Computed values

Calculations on Rb2Li2CeO4 in C2/m with HSE06 yield a computed smallest valence-to-conduction band separation at the same k-point of 4.29 eV and a computed band gap including spin-orbit coupling of 4.19 eV.
Calculations on 1:2 ordered perovskite barium magnesium tantalum oxide with GW (G0W0 from r²SCAN) yield a computed smallest valence-to-conduction band separation at the same k-point of 5.68 eV, a renormalisation factor Z at the valence-band maximum of 0.76, a quasiparticle weight at the conduction band minimum of 0.82, a computed band gap including spin-orbit coupling of 5.35 eV and a computed minimum direct band gap with spin-orbit coupling of 5.55 eV.
Calculations on NiCoO3 (nickel cobalt oxide) in P-1, #2 with HSE06 yield a computed smallest valence-to-conduction band separation at the same k-point of 2.11 eV.
Calculations on Li4SrBi2 intermetallic in R-3m, #166 with HSE06 yield a computed smallest valence-to-conduction band separation at the same k-point of 1.26 eV, a computed band gap including spin-orbit coupling of 0.35 eV and a computed minimum direct band gap with spin-orbit coupling of 0.64 eV.